* Ag2Cr3Se5STe [P31m]: GGA-PBEsol (remark: doubtful: the cell and its end members may not have kept one structure) E_mix (ref. Ag2Cr3S6Te and Ag2Cr3Se6Te, both P-62m) -1.135 meV/atom